| formula | system | method | remark | transition-state energy relative to the separately adsorbed reactants [eV] |
|---|---|---|---|---|
| the reaction Mo(CH2CHCH2)2* + O* → Mo(CH2CHCH2)* + CH2CH(CH2)O* on Mo(110) | - | RPBE//rev-vdW-DF2 | only an estimate, as no saddle converged | 2.60 |
| reaction Rh(hfac)(CO)2* + O* → Rh(hfac)(CO)* + CO2* on Rh(211) | hfac: hexafluoroacetylacetonate | optB88-vdW//rev-vdW-DF2 | the same calculation in rev-vdW-DF2 missed its lab check; the saddle is only one stage's, and another may be higher; DFT didn't follow the whole path | 1.48 |
| O*-assisted transformation of Ru(acac)3* into Ru(CH₃C(O)CHC(CH₂)O)(acac)2* and OH* on Ru(101̄1) | acac: acetylacetonate | optB88-vdW//rev-vdW-DF2 | the same calculation in rev-vdW-DF2 missed its lab check; close to its periodic image, so may depend on the cell's size; the barrier may be too low, as DFT didn't follow the whole path | 0.91 |
| *IrCl₃ + *B → *IrCl₂ + *BCl on Ir(111) | - | rev-vdW-DF2 | this method missed its lab check | 0.62 |
| reaction Mo(Cp)* + H* → Mo* + CpH* on Si-terminated tetragonal MoSi2(112) | - | RPBE//rev-vdW-DF2 | the saddle is only one stage's, and another may be higher; a much lower path may exist; DFT didn't follow the whole path | 3.04 |
| step in which surface-bound Al(CH₃CH(CH₂)CH₃)2 and ScI₃ react to leave Al(CH₃CH(CH₂)CH₃)2I and ScI₂ bound to the (111) face of Al₃Sc terminated by aluminum and scandium | - | r2SCAN+rVV10//rev-vdW-DF2 | the same calculation in rev-vdW-DF2 missed its lab check; close to its periodic image, so may depend on the cell's size | 1.46 |